Computed values

We ran DFT-r2SCAN on Sr₂Zn₃Al in Fmmm and found that its partial DOS of Sr 4d states at EF per eV and Sr atom is 0.82, its partial DOS of Zn 3d states at EF per eV and Zn atom is 0.008 and its partial DOS of Al 3p states at EF per eV and Al atom is 0.93. When V3Mo2Cr2 in C2/m is calculated with DFT-r2SCAN, the partial DOS of V 3d states at EF per eV and V atom is 0.75, the partial DOS of Mo 4d states at EF per eV and Mo atom is 0.34 and the partial DOS of Cr 3d states at EF per eV and Cr atom is 0.52.